Calculated properties

1. θ-Al2O3, Hf atom occupying an Al lattice site neighboring a Si atom occupying an Al lattice site, charge +1, spin 1/2, on the Al site with 4 O at a mean 1.77 Å and the Al site with 6 O at a mean 1.93 Å, about Cs symmetry, nucleus: Al with 6 O at 1.81 to 2.00 Å, 3.05 Å from the atom with the most spin, mean of 2 alike: HSE (remark: this charge is never the stable one; the isotropic part lacks core polarization) principal ²⁷Al hyperfine value (smallest in size) 62.5 MHz, principal ²⁷Al hyperfine value (middle in size) 62.9 MHz, principal ²⁷Al hyperfine value (largest in size) 67.9 MHz
2. amorphous HfO2 surface bearing 6.7 OH groups per nm², reaction O-Hf(C5H5)(NMe2)2* + H2O → O-Hf(C5H5)(NMe2)(OH)* + HNMe2 (co-reactant's ligand exchange; following O-H* + HfCp(NMe2)3 → O-Hf(C5H5)(NMe2)2* + HNMe2; the grafted Hf is bonded to one O and one OH of the surface), cell cross-section 1.19 nm² parallel to the surface: transition-state theory on ωB97M-V//r2SCAN+rVV10 (remark: r2SCAN+rVV10 missed its lab check on barriers; a higher saddle may lie on the way; one patch of a glass that a learned potential made; the barrier may be largely the molecule's release from another site) log10 of the rate of crossing the barrier in s⁻¹ (from the gas at 1 Torr, per free site, 200 °C) 2.6, log10 of the rate of crossing the barrier in s⁻¹ (from the gas at 1 Torr, per free site, 300 °C) 2.6, log10 of the rate of crossing the barrier in s⁻¹ (from the gas at 1 Torr, per free site, 400 °C) 2.6, log10 of the rate constant of crossing the barrier in s⁻¹ (from the adsorbed state, 100 °C) 1.9, log10 of the rate constant of crossing the barrier in s⁻¹ (from the adsorbed state, 200 °C) 4.1, log10 of the rate constant of crossing the barrier in s⁻¹ (from the adsorbed state, 300 °C) 5.6
3. Zr_i in amorphous Ta40W35Si25, relaxed from the largest voids, site-averaged: r²SCAN (remark: a learned potential made the glass) Bader charge of Zr (at the easiest hop's saddle) 1.11 e, Bader volume of Zr (at the easiest hop's saddle) 14.6 Å³, magnetic moment of Zr (at the easiest hop's saddle) 0 μB, distance from Zr to its nearest atom (at the easiest hop's saddle) 2.58 Å
4. CH3CH2OH(ads) → CH2CH2OH(ads) + H(ads) on Mo(110) at a N(CH3)2 precoverage of 4.5 nm⁻², 1.12 nm² of surface per periodic cell: harmonic transition-state theory on RPBE//rev-vdW-DF2 (remark: the layer rearranges into a higher form than its reference, and a lower one may exist) log10 of the backward rate constant in s⁻¹ (300 °C, per site at unit coverages) 7.4, log10 of the reaction probability per collision from the gas (300 °C, if the layer doesn't block it) -17.7
5. reaction Zr(N(CH3)2)3Cp(g) + Si2H6(g) → ZrSi2(s) + 3 CH3NCH2(g) + 5/2 C2H4(g) + 2 H2(g): rev-vdW-DF2 (remark: this method missed its lab check, putting depositions too far uphill) electronic reaction energy 3.51 eV, reaction free energy with each gas at 1 bar (200 °C) -0.48 eV, reaction free energy with each gas at 1 bar (300 °C) -1.25 eV, reaction free energy with each gas at 1 bar (400 °C) -2.01 eV
6. the reaction O2* → 2 O* on Rh(211) precovered with 7.5 O per nm², 1.07 nm² cell: RPBE//rev-vdW-DF2 (remark: an adsorbed state may be short-lived; the layer rearranges into a higher form than its reference, and a lower one may exist; no saddle, as the path falls straight to the products) energy of the proposed path's top above the adsorbed reactant 0.36 eV
7. Si2H6(a) → SiH3SiH2(a) + H(a) on Si-terminated t-MoSi2(112) predosed to a coverage of 6.5 Br atoms/nm², 1.24 nm² of surface per periodic cell: harmonic transition-state theory on r2SCAN+rVV10//rev-vdW-DF2 (remark: the same calculation in rev-vdW-DF2 missed its lab check on clean surfaces' barriers; the surface itself rearranges; the layer rearranges into a higher form than its reference, and a lower one may exist; the layer has a lower arrangement that the search missed) log10 of the backward rate constant in s⁻¹ (300 °C, per site at unit coverages) 3.6
8. h-BN in P63/mmc, B on N's site next to Mg on B's site, at the measured lattice, charge +2, spin 1/2, about Cs symmetry, nucleus: B with 3 N at 1.53 to 1.62 Å, part of the defect and with the most spin: DD-PBE0 on HSE06 geometries isotropic ¹¹B hyperfine coupling a 172 MHz, axial ¹¹B hyperfine coupling b (A∥ = a + 2b) 30.4 MHz, net spin on the atom (in its Voronoi cell) 0.462 electrons
9. reaction SiH3CH3* → CH3* + SiH3* on Si-terminated TaSi2(10-12) precovered with 3.9 N(CH3)2 per nm², 1.53 nm² of surface per periodic cell: r2SCAN+rVV10//rev-vdW-DF2 (remark: not checked against measurements; an adsorbed state may be short-lived; the surface itself rearranges; the layer rearranges into a higher form than its reference, and a lower one may exist) reaction energy (each species adsorbed separately) -0.16 eV
10. ligand redistribution NbHF4(g) + SiH4(g) → NbH2F3(g) + SiH3F(g): transition-state theory with Eckart tunneling on CCSD(T)//ωB97X-D3(BJ) (remark: not checked against measurements; its basis overbinds saddles with such heavy atoms, so the barrier is probably too low) log10 of the rate constant in cm³ molecule⁻¹ s⁻¹ (100 °C, high-pressure limit) -23.7, log10 of the rate constant in cm³ molecule⁻¹ s⁻¹ (200 °C, high-pressure limit) -21.5, log10 of the rate constant in cm³ molecule⁻¹ s⁻¹ (300 °C, high-pressure limit) -20.0, log10 of the rate constant in cm³ molecule⁻¹ s⁻¹ (400 °C, high-pressure limit) -19.0
11. OH-terminated anatase TiO2(001) with 4.7 terminal OH groups per nm², reaction OH* + N2H4 → NHNH2* + H2O (surface group's replacement), cell cross-section 1.28 nm² parallel to the surface: transition-state theory on rev-vdW-DF2//r2SCAN+rVV10 (remark: not checked against measurements; a barrierless path may exist; the products lie above the transition state) log10 of the rate of crossing the barrier in s⁻¹ (from the gas at 1 Torr, per free site, 100 °C) 2.1, log10 of the rate of crossing the barrier in s⁻¹ (from the gas at 1 Torr, per free site, 200 °C) 1.7, log10 of the rate of crossing the barrier in s⁻¹ (from the gas at 1 Torr, per free site, 300 °C) 1.4, log10 of the rate of crossing the barrier in s⁻¹ (from the gas at 1 Torr, per free site, 400 °C) 1.3, log10 of the rate constant of crossing the barrier in s⁻¹ (from the adsorbed state, 100 °C) 4.5, log10 of the rate constant of crossing the barrier in s⁻¹ (from the adsorbed state, 200 °C) 6.3
12. bare Ni(111), ordered monolayer of the carboxylic acid C11H5F17O2 (R-COOH → RCOO* + ½ H2, R = 1H,1H,2H,2H-perfluorodecyl), 3.21 molecules per nm², 1 per cell: rev-vdW-DF2 (remark: not checked against measurements) reaction energy per molecule (from the uncoated surface and the gas, negative if favourable) -1.48 eV, reaction energy per area (from the uncoated surface and the gas, negative if favourable) -4.8 eV/nm², work function of the uncoated surface 5.38 eV
13. layered hexagonal (held flat) Al0.75Sc0.25N with Mg on 2.08% of the cation sites and Zr on 2.08% of the cation sites, stress-free, one quasi-random Al34Sc12ZrMgN48 cell: HSE06 on r2SCAN+rVV10 geometries (remark: not checked against measurements) energy relative to the wurtzite phase 101.1 meV per formula unit
14. quartz (SiO2) in P3_221, no. 154, S atom occupying an O lattice site neighboring a Sn atom occupying a Si lattice site, charge +3, spin 1/2, about C1 symmetry, nucleus: O with 2 Si at 1.62 Å, 2.86 Å from the atom with the most spin: HSE isotropic ¹⁷O hyperfine coupling a -14.7 MHz, axial ¹⁷O hyperfine coupling b (A∥ = a + 2b) -3.24 MHz, quadrupole coupling eQVzz/h of ¹⁷O -5.34 MHz, field-gradient asymmetry η 0.27, net spin on the atom (in its Voronoi cell) 0.023 electrons, net s spin on the atom (in its PAW sphere) 0.002 electrons
15. H_i defect near the interface of nitrided SiO2 on the (11-20) face of 4H-SiC, depth 3.7 Å in 4H-SiC (interface 1), coordination 1C+1Si for q = +1, 3Si for q = -1: HSE (remark: one site in one model; a metastable level; this method missed its lab check) transition level above valence band of amorphous SiO2 (0/-1) 3.79 eV, transition level below conduction band of amorphous SiO2 (0/-1) 3.68 eV
16. ZnO (P63mc) with Nb on 1.39% of the Zn sites (5.9×10²⁰ cm⁻³), periodic array of neutral dopants, at the undoped r2SCAN lattice, site symmetry m, no spin-orbit coupling: r²SCAN (remark: not checked against measurements; another form is close in energy, and other methods may prefer it) Fermi level above the conduction band edge (undoped host with as many electrons in jellium) 1.222 eV
17. monoclinic ZrO2, Sn atom occupying a Zr lattice site, spin magnetic moments of 0 and 1 μB in charge states 0 and -1, respectively: HSE (remark: one charge is never the lowest (negative U)) mass-weighted displacement ΔQ between the charge states (0/-1) 1.95 amu^½ Å, largest displacement of an atom between the charge states (0/-1) 0.21 Å
18. hexagonal La2O3 in P-3m1, Al on La's site next to a vacancy of O, charge +1, at a 6-fold site of O, C1 but nearly Cs symmetry, local vibrational mode: the 3rd highest of 4, mostly of atoms other than the defect's Al: RPBE at r2SCAN's lattice (remark: its lab check passed, but had no case like this) harmonic wavenumber 637 cm-1
19. Al7BN8 in Cm, no. 8, interstitial Ar, ordered alloy: HSE distance from the Ar atom to its nearest neighbour, Al (charge +4) 2.35 Å, distance from the Ar atom to its nearest neighbour, B (charge 0) 1.88 Å, distance from the Ar atom to its nearest neighbour, B (charge -1) 1.98 Å, distance from the Ar atom to its nearest neighbour, B (charge -2) 2.02 Å
20. Al(C2H5)3* → Al(C2H5)2* + C2H5* on acac-precovered (1.2 nm⁻²) Al/Ni-terminated NiAl(110), 1.64 nm² cell, acac: acetylacetonate: RPBE//rev-vdW-DF2 energy of the transition state relative to the gas-phase reactant 0.80 eV
21. wurtzite AlN in P6_3mc, no. 186, C atom occupying a N lattice site, C shifted off its lattice site (interstitial-like, adjacent vacancy), net defect charge +5, no phonon scattering by carriers, direction-averaged: PBEsol (partly with r2SCAN force constants) + T-matrix and Boltzmann transport (remark: the same calculation in r2SCAN missed its lab check on dopants that give free carriers; the defect's scattering is probably a little low) lattice thermal conductivity at 300 K (1e17 defects/cm³) 311 W/(m K), lattice thermal conductivity at 300 K (1e18 defects/cm³) 295 W/(m K), lattice thermal conductivity at 300 K (1e19 defects/cm³) 211 W/(m K), lattice thermal conductivity at 300 K (1e20 defects/cm³) 84.5 W/(m K)
22. gaseous TaHF, name: fluorohydridotantalum: binary-encounter-Bethe (BEB) theory on G0W0 levels//ωB97X-D3(BJ) (remark: not checked against measurements; a ground state's spin is unsure) electron-impact ionization rate coefficient (Maxwellian electrons, kT = 2 eV) 7.3e-16 m³/s, electron-impact ionization rate coefficient (Maxwellian electrons, kT = 3 eV) 4e-15 m³/s, electron-impact ionization rate coefficient (Maxwellian electrons, kT = 5 eV) 1.8e-14 m³/s, electron-impact ionization rate coefficient (Maxwellian electrons, kT = 10 eV) 7e-14 m³/s
23. substitutional Li on the Ru site in amorphous Ru50Ti50, average over sites: RPBE on r2SCAN geometries (remark: not checked against measurements; a learned potential made the glass; sites were chosen for an easy hop of the host's atom) binding energy to a neighbouring Ru vacancy (positive if they attract) -0.28 eV
24. reaction SiH3Cl* → SiH3* + Cl* on Si-terminated NbSi2(10-12) precovered with 3.9 N(CH3)2 per nm², 1.53 nm² of surface per periodic cell: rev-vdW-DF2 (remark: not checked against measurements; an adsorbed state may be short-lived; the surface itself rearranges) reaction energy (each species adsorbed separately) -0.75 eV